Simulation summary

## In5Ge [Cmmm]
HSE06 results
remark: doubtful: it relaxed to a cell whose proportions differ from the given one's by over 8%
E_f: 0.10 eV atom⁻¹

## Sr2NiCuAs2 [P-6m2]
LDA results
E_f: -0.79 eV atom⁻¹

## Zr5AlC2 [P-6m2]
WC results
remark: doubtful: it includes the strain energy of another functional's geometry
E_f: -0.60 eV atom⁻¹

## BiSbS2Te [Cm]
PBEsol+D3 results
remark: doubtful: it includes the strain energy of another functional's geometry
E_f: -0.29 eV atom⁻¹

## LaScIn2N4 [Cmmm]
HSE06 results
E_f: -0.62 eV atom⁻¹

## LuInSe2 [Cm]
LDA results
remark: doubtful: it includes the strain energy of another functional's geometry
E_f: -1.19 eV atom⁻¹

## rock-salt BeO
WC results
E_f: -2.38 eV atom⁻¹
measured: BeO (bromellite, P63mc): formation enthalpy = -145.7 kcal/mol

## Pb4SSe3 [P4/mmm]
LDA results
E_f: -0.54 eV atom⁻¹

## Y4SiGe3 [Cm]
PET-OMat-S (machine-learned potential) results
E_f: -0.88 eV atom⁻¹

## Hf2PtSSe5 [P3m1]
PBEsol results
remark: doubtful: it includes the strain energy of another functional's geometry
E_f: -1.08 eV atom⁻¹

## W2Ti2Te5Se3 [Pm]
HSE06 results
remark: doubtful: it includes the strain energy of another functional's geometry
E_f: -0.56 eV atom⁻¹

## In5P2AsSb2 [R3m]
PBEsol results
E_f: -0.11 eV atom⁻¹